DFT results

formula	system	theory	remark	result
H_i near the HfO2/InP(001) interface with In termination	1.3 Å into the InP from interface 2, the lower cation-terminated (001) face of InP against HfO2, bonded to 1 O at charge +1, bonded to 1 Hf + 1 In at charge -1	HSE	one site in one model; one charge is only metastable; its depth differs with its charge; this method missed its lab check	(+1/0) charge transition level above the VBM of InP 3.25 eV; (+1/0) charge transition level below the CBM of InP -1.93 eV; +1/0 trap level above the valence band edge of amorphous HfO2 4.79 eV; (+1/0) charge transition level below the CBM of amorphous HfO2 0.77 eV; (+1/-1) charge transition level above the VBM of InP 2.01 eV; (+1/-1) charge transition level below the CBM of InP -0.69 eV
In vacancy in the interface region of Al2O3 on In-terminated InP(001)	0.2 Å into the InP from interface 1, the upper cation-terminated (001) face of InP against Al2O3, site bonded to 3 O + 2 P	r²SCAN	one site in one model; one charge is only metastable; includes a wider rearrangement of the stack; not converged with the cell's size; a charge may be bound only by the small cell; the same calculation in HSE06 missed its lab check	(-1/-2) charge transition level above the VBM of InP -0.50 eV